crystal	symmetry	system	functional	remark	result
In2PtAg	P4/mmm	-	hybrid DFT (HSE06)	-	formation energy -0.29 eV/atom
CdZn5SSe5	Pm	-	DFT (LDA)	-	hole mass (harmonic mean over directions) 0.217 m_e
Co5Pd	P-3m1	under 15 GPa	DFT (r2SCAN)	without LO-TO splitting	highest zone-center phonon 316 cm-1
Sr5OSe4	I4/mmm	under 1 GPa	hybrid DFT (HSE06)	-	calculated smallest direct gap 2.754 eV
Sr4ZnIn	P4/mmm	-2.4% uniaxial strain along [001]	DFT (r2SCAN)	-	density of states within about 0.2 eV of the Fermi level 0.737 states/eV per atom; energy relative to the unstrained cell 1.763 meV/atom; uniaxial stress, positive in tension -0.649 GPa
ordered InP0.75Sb0.25	Amm2	(100) in-plane biaxial strain of +1.5%, no out-of-plane cell relaxation	SOGGA	-	calculated band gap 0.00 eV
CsCoS2	Immm	-	MACE-MPA-0 (machine-learned potential)	doubtful: it relaxed to a cell whose proportions differ from the given one's by over 8%; without LO-TO splitting	highest zone-center phonon 311 cm-1
KLiGeF6	P312	-	r2SCAN+D3(BJ)-ATM	without LO-TO splitting	highest zone-center phonon 614 cm-1